Computed values

amorphous Al2O3 film surface with an areal OH density of 7.2/nm², reaction MoOF4 → MoOF3* + F* at a full inhibitor layer of aniline (bound by aniline + OH* → C6H6N* + H2O; 4.5 per nm²), cell footprint 1.11 nm²; HSE06-D3(BJ)//r2SCAN+rVV10 (remark: not checked against measurements; in the adsorbed product the ligand only bridges to the surface; one patch of a glass that a learned potential made; the slab has a lower form); reaction energy (from the separated reactants to the adsorbed products) 0.01 eV
reaction Ti(N(CH3)2)2(NH2)Cl* → Ti(N(CH3)2)2(NH)Cl* + H* on N/Ti-terminated TiN(100); RPBE//rev-vdW-DF2 (remark: this method puts whole depositions too far uphill); reaction energy (each species adsorbed separately) 0.42 eV
amorphous SiO2 with 4.1 OH per nm², reaction [C7H17NO2Si]H* + MoCl5 → [C7H17NO2Si]MoCl4* + HCl at a full inhibitor layer of (3-aminopropyl)triethoxysilane (bound by APTES + H* → SiC7H18NO2* + C2H6O; 1.4 per nm²), 1.45 nm² cell; rev-vdW-DF2//r2SCAN+rVV10 (remark: not checked against measurements; one patch of a glass that a learned potential made; the slab has a lower form); reaction energy (from the separated reactants to the adsorbed products) -0.50 eV
formation of SiCl2* and Me-amd* from SiCl2N(C(CH3)(NCH3))(CH3)* on the Ni-terminated (100) facet of δ-Ni2Si (indexed with b < a < c), Me-amd: N,N'-dimethylacetamidinate; RPBE//rev-vdW-DF2 (remark: not checked against measurements); reaction energy (each species adsorbed separately) 0.13 eV
CH2NH2* dissociation to CHNH2* + H* on the HfN(100) surface exposing both Hf and N; optB88-vdW//rev-vdW-DF2 (remark: not checked against measurements; the program warned about an electronic state); reaction energy (each species adsorbed separately) 1.01 eV
silicon-rich amorphous SiN:H containing 13 at.% hydrogen (modeled as Si52N56H16), reaction Si-N + HF → Si-F + H-N of one molecule with one Si-N bond, one site selected as typical, initial bond length 1.75 Å, attacked Si linked to 1 H and 3 N, leaving-group N to 3 Si at 108° and 125° to the bond being broken; rev-vdW-DF2 on r2SCAN+rVV10 geometries (remark: the same calculation in r2SCAN+rVV10 missed its lab check on reaction energies; the glass is a bond-switching model; the attacked bond doesn't fully break); reaction energy (from the free gas and the empty glass, negative if favourable) 0.34 eV
CCCHCHCC* → CCHCHCC* + C* on Mo(321); optB88-vdW//rev-vdW-DF2 (remark: not checked against measurements); reaction energy (each species adsorbed separately) -0.19 eV
reaction WCp2* + H* → W(Cp)* + CpH* on W(110); rev-vdW-DF2 (remark: this method puts whole depositions too far uphill); reaction energy (each species adsorbed separately) 0.73 eV
NH2/NH-terminated amorphous Si3N4 (4.3 NH2/nm², 4.3 NH/nm²), reaction [C5H7O2]* + Mo(MeCp)(CO)2(NO) → [C5H7O2]Mo(MeCp)(CO)(NO)* + CO (Mo(MeCp)(CO)2(NO) = dicarbonyl(methylcyclopentadienyl)(nitrosyl)molybdenum) at a full inhibitor layer of acetylacetone (enol) (bound by Hacac + NH2* → C5H7O2* + NH3; 3.4 per nm²), less one molecule per cell,, cell footprint 1.16 nm²; optB88-vdW//r2SCAN+rVV10 (remark: not checked against measurements; its edge-sharing tetrahedra may be unusually reactive; one patch of a glass that a learned potential made; the slab has a lower form); reaction energy (from the separated reactants to the adsorbed products) 0.02 eV; reaction energy (from the separated reactants to the separated products) 0.35 eV
Na2Si2O5 with an amorphous structure, reaction Si-O + H2O → Si-OH + H-O of one molecule with one Si-O bond, lowest among the bonds of this kind examined; r2SCAN on r2SCAN+rVV10 geometries (remark: the same calculation in r2SCAN+rVV10 missed its lab check on reaction energies; a learned potential made the glass; the search is unsure in glasses with a metal); reaction energy (from the free gas and the empty glass, negative if favourable) -1.24 eV
surface reaction CF3CHO_ads → CF3CO_ads + H_ads on single-crystal Ru(0001); optB88-vdW//rev-vdW-DF2 (remark: not checked against measurements); reaction energy (each species adsorbed separately) -0.26 eV
bare Cu(111), reaction [C6H6N]* + Hf(NO3)4 → NO3* + [C6H6N]Hf(NO3)3 at a full inhibitor layer of aniline (bound by aniline → C6H6N* + ½ H2; 5.4 per nm²), less one molecule per cell,, 1.48 nm² cell; rev-vdW-DF2//r2SCAN+rVV10 (remark: not checked against measurements; a surface atom is drawn up, over an unknown barrier); reaction energy (from the separated reactants to the adsorbed products) 0.30 eV; reaction energy (from the separated reactants to the separated products) 1.15 eV
SiBrI2(a) → SiBrI(a) + I(a) on the Si-terminated (10-12) face of NbSi2; r2SCAN+rVV10//rev-vdW-DF2 (remark: not checked against measurements); reaction energy (each species adsorbed separately) -0.65 eV
organosilicate glass (SiCOH) with one methyl group to three Si (modelled as Si30C10O55H30), reaction Si-CH3 + H2 → Si-H + CH4 of one molecule with one Si-CH3 bond, at one 1.83 Å bond picked for a low transition state, with the attacked Si bonded to 3 O and 1 C, and the leaving C to 3 H and 1 Si at angles of 107°, 112° and 113° to the bond; r2SCAN+rVV10 (remark: this method missed its lab check on reaction energies; the glass is a bond-switching model); reaction energy (from the free gas and the empty glass, with the by-product removed to the gas, negative if favourable) -0.06 eV
reaction Mo(C6H6)* → Mo(cyclo[CCHCHCHCHCH])* + H* on Si-terminated Mo3Si(110); rev-vdW-DF2 (remark: this method puts whole depositions too far uphill); reaction energy (each species adsorbed separately) 0.54 eV
amorphous HfO2 film surface with an areal OH density of 6.7/nm², reaction SiH3Me → SiH2Me* + H* (SiH3Me = methylsilane), cell footprint 1.19 nm²; ωB97M-V//r2SCAN+rVV10 (remark: not checked against measurements; one patch of a glass that a learned potential made; the product is barely a minimum); reaction energy (from the separated reactants to the adsorbed products) 0.16 eV
SiH3OH(ads) → SiH3(ads) + OH(ads) on Mo5Si3(110) with Si termination; rev-vdW-DF2 (remark: not checked against measurements); reaction energy (each species adsorbed separately) -0.32 eV
Si0.5Ge0.5(100)-(2×1), with one H on each dimer atom, reaction Ge-H* + Ge2H6 → Ge-GeH3* + GeH4, 1.22 nm² cell; ωB97M-V//r2SCAN+rVV10 (remark: not checked against measurements; one random arrangement of the alloy); reaction energy (from the separated reactants to the adsorbed products) -0.54 eV; reaction energy (from the separated reactants to the separated products) -0.29 eV; desorption energy of the gaseous product 0.25 eV
amorphous MoO3 with 4.1 OH per nm² (a model of molybdenum's native oxide), reaction [C4H9O3P]H* + HfCl4 → [C4H9O3P]HfCl3* + HCl at a full inhibitor layer of butylphosphonic acid (bound by BuPO3H2 + OH* → PC4H10O3* + H2O; 3.4 per nm²), less one molecule per cell,, 1.46 nm² cell; HSE06-D3(BJ)//r2SCAN+rVV10 (remark: not checked against measurements; a structure isn't fully relaxed; one patch of a glass that a learned potential made; the reference layer relaxed to a lower form); reaction energy (from the separated reactants to the separated products) -1.26 eV
otherwise H-terminated Si(001)-(2×1), reaction Ge2H6(g) → GeH3* + GeH3* (dissociative adsorption; GeH3 goes to the Si atom and GeH3 to the As atom) at the two atoms of one dimer (bare Si and bare As), cell cross-section 2.36 nm² parallel to the surface; HSE06-D3(BJ)//r2SCAN+rVV10 (remark: not checked against measurements; its electronic state is in doubt); reaction energy (from the separated reactants to the product) -0.78 eV
reaction SiIN(C(CH3)(NCH3))(CH3)* → SiN(C(CH3)(NCH3))(CH3)* + I* on Sc/Si-terminated ScSi(010) (axes c < a < b); optB88-vdW//rev-vdW-DF2 (remark: not checked against measurements; the program warned about an electronic state); reaction energy (each species adsorbed separately) -1.27 eV
GaN(0001), with three Cl for every four top Ga atoms, etch step *GaCl + *N + HF(g) + H2O(g) → *GaCl-F + *N-H + H2O(g) (HF splitting its H-F bond over GaCl and N, with H2O as the proton's relay), 1.05 nm² cell, N site starting with 1.93, 1.94, 1.95 and 1.98 Å bonds to Ga; r2SCAN+rVV10 (remark: not checked against measurements; other bonds change too; the polar slab has an unscreened field; the product isn't quite the equation's); reaction energy (from the separated reactants to the separated products) 0.41 eV; reaction energy (from the separated reactants to the adsorbed products, before desorption) -0.45 eV; desorption energy of the gaseous product 0.86 eV
surface reaction CH3NH2_ads → CH3NH_ads + H_ads on single-crystal Ni(111); r2SCAN+rVV10//rev-vdW-DF2 (remark: not checked against measurements); reaction energy (each species adsorbed separately) -0.02 eV
reaction IrO(MeCp)* → Ir(MeCp)* + O* on Ir(211); r2SCAN+rVV10//rev-vdW-DF2 (remark: this method puts whole depositions too far uphill); reaction energy (each species adsorbed separately) -0.94 eV
dissociation of adsorbed COOH into adsorbed CO2 and an adsorbed H atom on Si-terminated MnP-type RhSi(011) (axes b < a < c); r2SCAN+rVV10//rev-vdW-DF2 (remark: not checked against measurements); reaction energy (each species adsorbed separately) -0.19 eV
OH-covered a-InGaZnO4 with 6.9 OH nm⁻², reaction O-H* + Si(OEt)4 → O-Si(OEt)3* + EtOH (first ligand exchange), cell cross-section 1.16 nm² parallel to the surface; r2SCAN+rVV10 (remark: not checked against measurements; one patch of a glass that a learned potential made); reaction energy (from the separated reactants to the separated products) -1.11 eV; reaction energy (from the separated reactants to the separated products, at the best site found) -1.16 eV; reaction energy (from the separated reactants to the adsorbed products, before desorption) -1.83 eV; desorption energy of the gaseous product 0.72 eV
clean Si(001)-(2×1) under −3.0% biaxial strain, reaction 2 Sb (top layer) → Sb2(g) + a dimer vacancy (desorption of a group V dimer) at the two atoms of one dimer (bare Sb and bare Sb), cell cross-section 2.22 nm² parallel to the surface; HSE06-D3(BJ)//r2SCAN+rVV10 (remark: not checked against measurements; a structure isn't fully relaxed; its electronic state is in doubt); reaction energy (to the separated products) 5.67 eV
otherwise bare GaAs(110), reaction CH3* + H* → CH4(g) (recombinative desorption) at two top atoms that surface each other across a trough (Ga-CH3 and As-H), cell cross-section 1.35 nm² parallel to the surface; ωB97M-V//r2SCAN+rVV10 (remark: not checked against measurements); reaction energy (to the separated products) -0.56 eV; reaction energy (to the adsorbed products, before desorption) -0.78 eV; desorption energy of the gaseous product 0.22 eV
amorphous Ta2O5 film surface with an areal OH density of 4.7/nm², reaction HfCpCl3 → Hf(C5H5)Cl2* + Cl* (HfCpCl3 = trichloro(cyclopentadienyl)hafnium), cell footprint 1.27 nm²; optB88-vdW//r2SCAN+rVV10 (remark: not checked against measurements; one patch of a glass that a learned potential made; the slab has a lower form); reaction energy (from the separated reactants to the adsorbed products) -1.73 eV
the reaction Al(CH3CH(CH3)O)I2* → AlI2* + CH3CH(CH3)O* on Al-terminated Al3Ti(110); RPBE//rev-vdW-DF2 (remark: this method puts whole depositions too far uphill); reaction energy (each species adsorbed separately) 0.22 eV
reaction CH4* → CH3* + H* on Al-terminated RuAl(100) precovered with 7.4 CH3 per nm², 1.07 nm² of surface per periodic cell; rev-vdW-DF2 (remark: not checked against measurements; the layer rearranges into a higher form than its reference, and a lower one may exist); reaction energy (each species adsorbed separately) 0.70 eV
CH3NC(CH3)NCH2* dissociation to CH3NC(CH3)NCH* + H* on the NiAl(110) surface exposing both Al and Ni; optB88-vdW//rev-vdW-DF2 (remark: not checked against measurements); reaction energy (each species adsorbed separately) 0.35 eV